| compound | space group | case | theory | remark | result |
|---|---|---|---|---|---|
| calcite-type InBO$_3$ | R$\bar{3}$c | -2% uniaxial strain along [1-100] | DFT-PBEsol | - | m$_h$* (harmonic average over directions) 1.404 m_e; E$_{strained}$ − E$_{unstrained}$ 3.062 meV/atom; uniaxial stress (tension positive) -4.471 GPa |
| Cd4GeSiO8 | P2/m | - | rev-vdW-DF2 | doubtful | m$_h$* (harmonic average over directions) 3.376 m_e |